GGA-PBEsol gives rutile TiO2 with 3 Sc for Ti and 1 interstitial Sc in 16 formula units (lowest arrangement found, stress-free, space group P1) (remark: not checked against measurements; the rutile cell can't hold a distortion that may lower it) a lowest Γ-point optical phonon frequency (49-atom cell, no LO-TO splitting) of 84 cm⁻¹ and a maximum zone-center optical frequency ω_max for the 49-atom cell excluding LO-TO splitting of 836 cm⁻¹.
GGA-PBEsol gives perovskite SrTiO3 with 1 Sc for Ti and 1 F for O in 4 formula units (lowest arrangement found, stress-free, space group P1) (remark: not checked against measurements) a lowest Γ-point optical phonon frequency (20-atom cell, no LO-TO splitting) of 33 cm⁻¹ and a maximum zone-center optical frequency ω_max for the 20-atom cell excluding LO-TO splitting of 802 cm⁻¹.
GGA-PBEsol gives perovskite BaTiO3 ((001) film at +2% biaxial strain, space group Amm2) (remark: not checked against measurements) a lowest Γ-point optical phonon frequency (20-atom cell, no LO-TO splitting) of 98 cm⁻¹ and a maximum zone-center optical frequency ω_max for the 20-atom cell excluding LO-TO splitting of 767 cm⁻¹.
GGA-PBEsol predicts that a (001) SrTiO3/SrHfO3 perovskite SL (alternating 1 and 1 cation planes, zero stress, space group Pc) (remark: not checked against measurements; its symmetry isn't settled) has a lowest Γ-point optical phonon frequency (40-atom cell, no LO-TO splitting) of 24 cm⁻¹ and a maximum zone-center optical frequency ω_max for the 40-atom cell excluding LO-TO splitting of 831 cm⁻¹.
GGA-PBEsol gives perovskite BaSnO3 ((111) film at -2% biaxial strain, space group C2/c) (remark: not checked against measurements; its symmetry isn't settled) a lowest Γ-point optical phonon frequency (20-atom cell, no LO-TO splitting) of 27 cm⁻¹ and a maximum zone-center optical frequency ω_max for the 20-atom cell excluding LO-TO splitting of 764 cm⁻¹.
GGA-PBEsol gives (In, W) co-doped anatase TiO2 (2 In_Ti + 1 W_Ti in 8 f.u.) (minimum-energy configuration among those examined, symmetry P1, at zero applied stress) (remark: not checked against measurements) a lowest Γ-point optical phonon frequency (24-atom cell, no LO-TO splitting) of 40 cm⁻¹ and a maximum zone-center optical frequency ω_max for the 24-atom cell excluding LO-TO splitting of 886 cm⁻¹.
GGA-PBEsol predicts that TiO2 in the rutile structure with Zr occupying 1 of the Ti sites in 8 formula units ((110) film at -2% biaxial strain, space group Imm2) (remark: not checked against measurements; for one orientation of the dopants) has a lowest Γ-point optical phonon frequency (24-atom cell, no LO-TO splitting) of 54 cm⁻¹ and a maximum zone-center optical frequency ω_max for the 24-atom cell excluding LO-TO splitting of 833 cm⁻¹.
GGA-PBEsol gives a (101) superlattice of rutile TiO2 and SnO2 (2 and 1 cation planes in turn, stress-free, space group P21/c) (remark: not checked against measurements; the rutile cell can't hold a distortion that may lower it) a lowest Γ-point optical phonon frequency (36-atom cell, no LO-TO splitting) of 100 cm⁻¹ and a maximum zone-center optical frequency ω_max for the 36-atom cell excluding LO-TO splitting of 776 cm⁻¹.